Simulation summary

* bismuth triiodide, 2D slab: PET-OMat-S (machine-learned potential) ΔH$_f$ -0.63 eV atom⁻¹